According to DFT (r2SCAN), the Ta-doped (112̄4)[11̄00] symmetric tilt GB in hcp Ru (solute on the Ru site 2.6 Å away from the interface plane, boundary area of 0.65 nm² per solute atom) (remark: this method missed its lab check) has a segregation energy from substitutional solution in bulk ruthenium (negative when the solute is bound) of 0.03 eV. At the DD-RSH-CAM level, interstitial Au in α-Al2O3 in R-3c (remark: a lower state may be missing; spin-orbit coupling matters here, and is left out; the carriers may be the host's own; less sure for a partly filled d or f shell; the host's gap may be too wide; the guest may have taken a host atom's site; this method missed its lab check) shows a (+1/−1) transition level above the valence band of 7.38 eV and a (+1/−1) transition level below the conduction band of 2.60 eV. At the HSE06-D3(BJ)//r²SCAN+rVV10 level, the etch step (*O)3SiF + CF3(g) → (*O)2SiF• + *OCF3 (CF3• breaking the Si-O back bond, from the O side) on α-cristobalite SiO₂(101), θ(F) = 4.9 nm⁻² (1.63 nm^2 surface supercell) (remark: not checked against measurements) shows an adsorption energy E_ads prior to reaction, with negative values for exothermic adsorption of -0.15 eV and a product energy relative to the isolated reactants, at the most favourable site found of 1.65 eV. At the RPBE//rev-vdW-DF2 level, an adlayer of TiCp on Al-terminated Al3Ti(110) (1.87 nm² cell) (remark: not checked against measurements; at best metastable in rev-vdW-DF2; a forced packing, past saturation) shows a ΔEf per adsorbate at 4.8 nm^-2 vs. Ti(s), CH₄(g), H₂(g), mean of 6.71 eV. At the RPBE-D3//r²SCAN+rVV10 level, CO2 adsorbed on fluorinated monoclinic ZrO2(-111), with 18.0 F per nm² (coverage 0.75 per nm², intact) (remark: not checked against measurements; the surface is metastable, as it has a lower form) shows an adsorption energy, negative when adsorption is favourable of -0.05 eV. According to DFT-PBEsol, Li2Tl in Cmcm (r2SCAN structure, axes a < c < b) has an areal ballistic conductance for transport normal to the (001) plane of 0.612 ×10¹⁵ S/m², an areal ballistic conductance for transport normal to the (100) plane of 0.491 ×10¹⁵ S/m², an areal ballistic conductance for transport normal to the (010) plane of 0.411 ×10¹⁵ S/m², an areal ballistic conductance for transport normal to the (110) plane of 0.495 ×10¹⁵ S/m², an areal ballistic conductance for transport normal to the (101) plane of 0.556 ×10¹⁵ S/m² and an areal ballistic conductance for transport normal to the (011) plane of 0.591 ×10¹⁵ S/m². According to PBE0-D3(BJ)//ωB97X-D3(BJ), the gas-phase dissociative ionization e⁻ + TeCl(NCO) → Te(NCO) + Cl⁺ + 2 e⁻ (remark: not checked against measurements) has a thermochemical threshold Eth(0 K) of 15.55 eV. According to scalar-relativistic ωB97M-V, a pair of neutral Cd and Re atoms in vacuum (lowest-energy state found, zero impact parameter, as a function of c.m. collision energy) (remark: not checked against measurements; lacks spin-orbit coupling, which matters here) has a r_min(E = 1 eV) of 2.421 angstrom, a r_min(E = 3 eV) of 2.154 angstrom, a r_min(E = 10 eV) of 1.834 angstrom, a r_min(E = 30 eV) of 1.540 angstrom and a r_min(E = 100 eV) of 1.228 angstrom. At the DFT (r2SCAN) level, a H–Be defect pair (Hᵢ–Be_Ga) in β-Ga₂O₃ (charge +1, at a 4-fold site of Ga, C1 symmetry, local vibrational mode: the 3rd highest of 3, mainly a stretch of O-Be) (remark: may lie within the host's longitudinal optical band) shows a fraction of the mode's kinetic energy localized on the defect's Be atom of 0.52, a squared amplitude of the normalised mass-weighted eigenvector on one O atom at a distance of 1.58 Å from the defect Be of 0.23 and a fraction of the mode's kinetic energy localized on the defect's H atom of 0.06. At the optB88-vdW//rev-vdW-DF2 level, the surface step cyclo[CH₂CH₂CH₂CH₂CH₂]* → cyclo[CH₂CH₂CH₂CH₂CH]* + H* on the Si-terminated C54-TiSi₂(111) surface (remark: not checked against measurements) shows a ΔEr (each adsorbed species calculated separately) of 0.16 eV. At the LAK on r²SCAN geometries level, heavily gallium-doped 3C-SiC (F-43m, doping concentration 3.0×10²¹ cm⁻³, 6.25% Si-site substitution) (non-SOC calculation, ordered array of neutral impurities, host at its undoped r2SCAN lattice constants) (remark: not checked against measurements) shows a computed host bandgap before doping of 2.134 eV. According to r²SCAN on HSE06 geometries, a N–C defect pair (NO–CO) in m-HfO₂ (charge +2, spin 1/2, on the O site with 3 Hf at a mean 2.08 Å and the O site with 3 Hf at a mean 2.08 Å, about C1 symmetry, nucleus: N with 1 C at 1.24 Å and 3 Hf at 2.25 to 2.63 Å, part of the defect, 1.24 Å from the atom with the most spin) (remark: in a test radical the isotropic part was over 25% off the all-electron value) has an isotropic part of the nitrogen-14 hyperfine tensor of 5.59 MHz and a ¹⁴N dipolar HFCC A_dip (A∥ = A_iso + 2A_dip) of 10.3 MHz. At the HSE06-D3(BJ)//r²SCAN+rVV10 with a ωB97M-V cluster correction level, the etch step (*Si)(*SiH)2SiH + CF2(g) → (*SiH)2SiH-CF2-*Si (CF2 inserting into the Si-Si back bond) on (110) surface of silicon with every outermost atom terminated by a single hydrogen atom (supercell cross-section 1.25 nm²) (remark: r2SCAN+rVV10 missed its lab check on barriers) shows a reaction barrier measured from the adsorbed initial state of 1.76 eV, a saddle-point energy relative to the separated-reactant asymptote of 1.64 eV, an Ea,rev of 2.77 eV and an Ea,overall (largest value of later-state energy minus earlier-state energy) of 1.76 eV. At the PBEsol on rescaled r²SCAN geometries level, an isolated 3.98 nm thick (0001) slab of MoP in P6̄m2, hexagonal (25 atomic planes, both outermost planes Mo, [112̄0] transport at 300 K) (remark: not checked against measurements) shows a width-normalised Sharvin conductance GSh/W of 31.0 G₀/nm, a ballistic conductance per unit cross-sectional area of 0.609 ×10¹⁵ S/m², a ballistic conductance per area normalized to the bulk value of 0.969 and a bulk-normalized conductivity (CRTA, same τ as bulk) of 0.740. According to rev-vdW-DF2, solid Zn(Me)2 (molecular crystal, SG P21/c, 4 f.u./primitive cell) (remark: this method missed its lab check on differences between like compounds; melting and decomposition are ignored; this method overstates metal-organics' vapor pressures, on average over tenfold; this functional's sublimation energies depend on the pseudopotentials) has a vapour pressure at -150 °C expressed as log₁₀(p/Pa) of -3.2, a vapour pressure at -100 °C expressed as log₁₀(p/Pa) of 1.6, a vapour pressure at -50 °C expressed as log₁₀(p/Pa) of 4.1, a vapour pressure at 25 °C expressed as log₁₀(p/Pa) of 6.3 and a sublimation temperature at 1 Torr vapor pressure of 182 K. At the ωB97M-V//ωB97X-D3(BJ) level, the gas-phase dissociation IrCp(CO)(py)⁺ → IrCp(py)⁺ (rearranged) + CO (py: pyridine) (remark: not checked against measurements; far from the other functionals) shows a ΔE_diss(0 K) of 1.89 eV.